Simulation summary

When a substitutional vanadium impurity at the Sn site (site 1 of 2) in trigonal Sn2Si6C7Ge [P3m1] (x_V = 16.7%) is calculated with GGA-PBE (remark: doubtful), the net spin magnetic moment per cell is 0.000 Bohr magnetons, the largest local spin magnetic moment μ_spin is 0.000 Bohr magnetons and the spin polarisation in the vicinity of the Fermi level is 28.84 %.
We ran LDA on neutral V_As (site 4 of 5) in monoclinic Ga2In3As5 [Cm] (40-atom host supercell) (remark: doubtful) and found that its net spin magnetic moment per cell is 0.000 Bohr magnetons and its largest local spin magnetic moment μ_spin is 0.000 Bohr magnetons.
We ran RPBE on the (11-20) surface of BiRuO3 [R3c] (8.7 Å film) and found that its near-Fermi-level density of states (DOS, window half-width ≈ 0.2 eV) is 0.686 states/eV per atom.
We ran LDA on the (010) surface of TiNiS2 [Imm2] (16.9 Å film) and found that its E_vac − E_F is 4.9 eV.